## CdPbAs2 (P-4m2)
PBEsol results
DOS within ~0.2 eV of EF: 0.158 states/eV per atom
mean Fermi speed: 4.305 10⁵ m/s
Voigt–Reuss–Hill shear modulus: 17.54 GPa
VRH-averaged elastic modulus E: 47.06 GPa
elastic constant C11: 75.61 GPa
elastic constant C12: 31.67 GPa

## WTaN (P4/nmm)
HSE06 results
DOS within ~0.2 eV of EF: 0.217 states/eV per atom
Voigt–Reuss–Hill shear modulus: 205.5 GPa
VRH-averaged elastic modulus E: 516.1 GPa
elastic constant C11: 653.8 GPa
elastic constant C12: 224.7 GPa
elastic constant C13: 201.1 GPa